Calculated properties

compound	system	method	remark	result
wurtzite AlN	Zr-on-Al substitution complexed with a C-on-N substitution, charge +1, spin 1/2, about C3v symmetry, nucleus: Al with 4 N at 1.89 Å, 4.26 Å from the atom with the most spin, mean of 6 alike	HSE06	-	quadrupole coupling eQVzz/h of ²⁷Al 1.09 MHz; field-gradient asymmetry η 0.71; net spin on the atom (in its Voronoi cell) 0.002 electrons; net p spin on the atom (in its PAW sphere) 0.001 electrons; net d spin on the atom (in its PAW sphere) 0.001 electrons
sapphire (Al$_2$O$_3$)	Zr-on-Al substitution complexed with a C-on-Al substitution, charge -1, spin 1/2, about C1 symmetry, nucleus: Al with 6 O at 1.81 to 1.97 Å, 2.68 Å from the atom with the most spin	r²SCAN on HSE06 geometries	this charge is never the stable one	quadrupole coupling eQVzz/h of ²⁷Al -2.80 MHz; net spin on the atom (in its Voronoi cell) 0.013 electrons